DFT results

- SnCdCuAgSe4 (space group I-4, no. 82), Fe(Sn), in the growth limit that most favours this defect: r2SCAN+rVV10 with HSE06 band edges (remark: further charges may be stable) E_form (E_F at midgap) 0.70 eV
- α-zinc metaphosphate (space group C2/c, no. 15), Mg(Zn), in the growth limit that most favours this defect: r2SCAN with HSE06 band edges (remark: Its formation energy is below zero at every Fermi level, so either the crystal takes up this defect in bulk, or a competing phase that would limit it isn't listed) E_form (E_F at midgap) -0.13 eV
- bridgmanite (MgSiO3) (space group Pnma), Cl on O's site, site 4c at 0.47 0.25 0.6, in the growth that favours it most: r2SCAN with HSE06 band edges E_form (E_F at midgap) 4.06 eV
- wurtzite GaP (space group P63mc), Zn on Ga's site, in the growth that favours it most: r2SCAN with HSE06 band edges E_form (E_F at midgap) -0.23 eV
- Ca2Se3O8 (space group P-1, no. 2), H(i), in the growth limit that most favours this defect: r2SCAN with HSE06 band edges E_form (E_F at midgap) 0.64 eV
- M-Ta3LiO8, N(O), 8f (0.12, 0.2, 0.6), growth conditions giving the lowest defect formation energy: r2SCAN with HSE06 band edges E_form (E_F at midgap) 2.05 eV
- Heusler SnTiRu2 (space group Fm-3m, no. 225), V(Ru), in the growth limit that most favours this defect: r2SCAN with HSE06 band edges (remark: further charges may be stable) E_form (E_F at midgap) -0.66 eV
- AlMg2AgTe4 (space group I-42m, no. 121), F(Te), in the growth limit that most favours this defect: r2SCAN+rVV10 with HSE06 band edges E_form (E_F at midgap) 2.31 eV
- iodine(III) chloride (space group P21/c, no. 14), V(Cl), 4e site (0.29, 0.08, 0.32), in equilibrium with the decomposition products of the host: r2SCAN+rVV10 with HSE06 band edges E_form (E_F at midgap) 1.06 eV
- ErNaCs2Cl6 (space group Fm-3m, no. 225), Cl(i), in the growth limit that most favours this defect: r2SCAN+rVV10 with HSE06 band edges E_form (E_F at midgap) 0.89 eV
- SrNb2O4 (space group Pbcm), interstitial H, in the growth that favours it most: r2SCAN with HSE06 band edges E_form (E_F at midgap) 1.32 eV
- Sr3TeS2 (space group Immm, no. 71), V(S), in the growth limit that most favours this defect: r2SCAN+rVV10 with HSE06 band edges (remark: further charges may be stable) E_form (E_F at midgap) -0.55 eV
- Ga3CuAs2Te2 (space group P-4m2, no. 115), Eu(Cu), in the growth limit that most favours this defect: r2SCAN+rVV10 with HSE06 band edges (remark: further charges may be stable) E_form (E_F at midgap) 2.34 eV
- ErBi2O4Cl (space group P4/mmm), Pm on Bi's site, in the growth that favours it most: r2SCAN with HSE06 band edges E_form (E_F at midgap) 0.10 eV
- Cu2ZnSnSe3S (space group P1), Se on S's site, in the growth that favours it most: r2SCAN with HSE06 band edges E_form (E_F at midgap) -0.09 eV
- InPS4 (space group I-4), S vacancy, in the growth that favours it most: r2SCAN with HSE06 band edges (remark: further charges may be stable) E_form (E_F at midgap) 1.48 eV
- Bi2SrO6 (space group P-31m, no. 162), H(i), in equilibrium with the host's decomposition products: r2SCAN with HSE06 band edges (remark: further charges may be stable) E_form (E_F at midgap) -0.57 eV
- BaSr2AlO4F (space group I4/mcm), interstitial H, in the growth that favours it most: r2SCAN with HSE06 band edges E_form (E_F at midgap) 1.21 eV
- BeHgS2 (space group Pna21, no. 33), V(S), 4a site (0.11, 0.16, 0.6), most favorable growth conditions for the defect: r2SCAN with HSE06 band edges (remark: further charges may be stable) E_form (E_F at midgap) 1.44 eV
- MoAl2O6 (space group P42/mnm, no. 136), Sm(Mo), in the growth limit that most favours this defect: r2SCAN with HSE06 band edges (remark: further charges may be stable) E_form (E_F at midgap) 7.86 eV
- indium(III) arsenide, Ge(As), in the growth limit that most favours this defect: r2SCAN+rVV10 with HSE06 band edges E_form (E_F at midgap) 0.81 eV
- InBiS3 (space group P21/m, no. 11), Pb(Bi), in the growth limit that most favours this defect: r2SCAN+rVV10 with HSE06 band edges E_form (E_F at midgap) 0.33 eV
- Be2Sn2As3P (space group C2), Al on Be's site, in the growth that favours it most: r2SCAN with HSE06 band edges E_form (E_F at midgap) 0.49 eV
- AgK2Sb3O9 (space group Pn-3, no. 201), H(i), in the growth limit that most favours this defect: r2SCAN with HSE06 band edges E_form (E_F at midgap) 0.44 eV